{"compound": "aqueous [Ag(C10H12N2O8)(H2O)]³⁻", "system": "roughly trigonal bipyramidal, singlet, ligand bound by 2 amine N and 2 carboxyl O; ligand, in any protonation state: ethylenediaminetetraacetate", "method": "B3LYP-D4/C-PCM with no outer waters", "shortest bond length from Ag to the ligand's amine N [Å]": 2.407, "longest bond length from Ag to the ligand's amine N [Å]": 2.599, "shortest bond length from Ag to the ligand's carboxyl O [Å]": 2.471, "longest bond length from Ag to the ligand's carboxyl O [Å]": 2.562, "bond length from Ag to water [Å]": 2.425}